Crystal & Symmetry & System & lab value & Functional & Remark & Result \\
\hline
Bi2S3 & - & sheet, two layers, parallel, S over a deeper S & - & LDA & - & calculated energy gap 0.71 eV \\
PtSe$_{2}$ & - & two-dimensional (2D) nanosheet & - & HSE06@PBE & - & E$_{vac}$ − E$_{VBM}$ 5.94 eV \\
Ga₂AlInN₂As₂ & P3m1 & superlattice with 1/1 periodicity & - & WC & - & heat of formation -0.04 eV atom⁻¹ \\
WSeTe & - & two-dimensional (2D) nanosheet, untwisted bilayer, Te facing a hollow of the other layer & - & PBE+D3(BJ) & doubtful & EA 4.32 eV \\
MoSe$_{2}$ & - & two-dimensional (2D) nanosheet, bilayer, one layer rotated by 180°, Se at the hollow site & - & PBE & - & E$_{vac}$ − E$_{VBM}$ 5.10 eV \\
CoNiGeSi & Pm & 2 + 2 superlattice & - & MACE-MPA-0 (machine-learned potential) & - & compression modulus 158 GPa \\
ordered In$_{0.5}$Ga$_{0.5}$N & Cm, monoclinic & - & - & PBE & - & directionally averaged hole effective mass (harmonic mean) 0.140 m₀ \\
CoO$_{2}$ & - & two-dimensional (2D) nanosheet & - & LDA & - & density of states N(E) averaged over approximately E$_{F}$ ± 0.2 eV 0.841 states/eV per atom; near-E$_{F}$ spin polarization -57.50 %; maximum atom-resolved spin moment 0.675 μ_B \\
NbZrCN & P4/mmm, tetragonal & superlattice, 1/1 stacking & - & PBE & - & volumetric mass density 7.435 g cm⁻³; ⟨d$_{NN}$⟩ 2.262 angstrom; a 3.199 angstrom; c-axis length 4.586 angstrom; average nearest-neighbor distance around N (CN = 6) 2.272 angstrom; average nearest-neighbor distance around C (CN = 6) 2.272 angstrom \\
PdNiCo & P3m1, trigonal & - & - & EAM (force field) & - & G$_{VRH}$ 55.82 GPa; E$_{Hill}$ 150.0 GPa; stiffness matrix element C11 254.7 GPa; stiffness matrix element C12 122.7 GPa; stiffness matrix element C13 104.6 GPa; stiffness matrix element C33 268.8 GPa \\
Zr2Ta2C2PN & P4/mmm & 2 + 2 superlattice & - & LAK & doubtful: it includes the strain energy of another functional's geometry & heat of formation -0.74 eV atom⁻¹ \\
B$_{4}$AsPSb$_{2}$ & R3m, rhombohedral & superlattice, 2/2 stacking & - & PBEsol & - & calculated energy gap 0.42 eV \\
SnPdCuAg & Pmn2$_{1}$, orthorhombic & - & - & LAK & - & density of states N(E) averaged over approximately E$_{F}$ ± 0.4 eV 0.355 states/eV per atom \\
Cu$_{3}$PtNiIr & P3m1, trigonal & superlattice, 2/2 stacking & - & r2SCAN & - & net magnetization 0.24 μB per atom \\
Cu & Fm$\bar{3}$m, cubic & - & - & r2SCAN & - & density of states N(E) averaged over approximately E$_{F}$ ± 0.4 eV 0.283 states/eV per atom \\
BaSrZrSnO6 & Pmmm & 1 + 1 superlattice & - & r2SCAN & doubtful: it includes the strain energy of another functional's geometry & heat of formation -3.06 eV atom⁻¹ \\
NbLiNCl & P$\bar{6}$m2, hexagonal & - & - & PET-MAD-S 1.6 (machine-learned potential) & - & volume per atom 13.3 Å³/atom \\
ordered Cd$_{0.5}$Zn$_{0.5}$S & P3m1, trigonal & - & - & PBE & - & calculated energy gap 1.47 eV \\
Pd2SnPtTe4 & P-1 & 2 + 2 superlattice & - & PBEsol & - & density of states N(E) averaged over approximately E$_{F}$ ± 0.4 eV 0.479 states/eV per atom \\
zinc-blende GaAs & - & - & shear modulus 47 GPa (polycrystal, 298 K), Young's modulus 120.4 GPa (zincblende, isotropic polycrystal average), C11 119 GPa (cubic, 298 K), C12 53.8 GPa (zincblende, 300 K, recommended value), C44 59.4 GPa (zincblende, single crystal, pure), Poisson's ratio 0.24 & GFN1-xTB (tight binding) & - & G$_{VRH}$ 29.25 GPa; E$_{Hill}$ 74.71 GPa; stiffness matrix element C11 83.59 GPa; stiffness matrix element C12 42.09 GPa; stiffness matrix element C44 36.81 GPa; polycrystalline Poisson's ratio ν (Hill average) 0.277 \\
Tl$_{2}$O & - & two-dimensional (2D) nanosheet, parallel bilayer, Tl-on-O stacking & - & PBEsol & - & bilayer E$_{bind}$ per unit area 0.171 J/m² \\
Mg3P2 & P-3m1 & - & - & PBEsol & - & ε(0) 21.0 \\
Sn2Ge2Se2TeS & Pm & 2 + 2 superlattice & - & rVV10 & - & volume per atom 27.7 Å³/atom \\
Cd$_{2}$SiGeN$_{4}$ & P3m1, trigonal & superlattice, 2/2 stacking & - & PBEsol & - & heat of formation 0.01 eV atom⁻¹ \\
SnGePAs & Cm, monoclinic & - & - & revPBE+D3(BJ) & - & heat of formation -0.02 eV atom⁻¹ \\
TaSiC$_{2}$ & I$\bar{4}$2d, tetragonal & - & - & PBEsol & - & heat of formation 0.16 eV atom⁻¹ \\
PdPtAu2 & P-6m2 & 1 + 1 superlattice & - & LDA & - & volume per atom 15.6 Å³/atom \\
CoFe$_{2}$Ni & P$\bar{6}$m2, hexagonal & - & - & r2SCAN & - & net magnetization 2.06 μB per atom \\
InAg & C2/m, monoclinic & - & - & PBE+D3(BJ) & - & volume per atom 20.5 Å³/atom \\
ZrHfBaSrO$_{6}$ & P4mm, tetragonal & superlattice, 1/1 stacking & - & PBE0@PBE & - & calculated energy gap 5.95 eV \\
NbS$_{2}$ & - & two-dimensional (2D) nanosheet, bilayer, one layer rotated by 180°, S at the hollow site & - & r²SCAN+rVV10 & - & E$_{vac}$ − E$_{F}$ 6.27 eV \\
BP & - & two-dimensional (2D) nanosheet, bilayer, 180° twist, B on top of B & - & LDA & - & EA 5.16 eV \\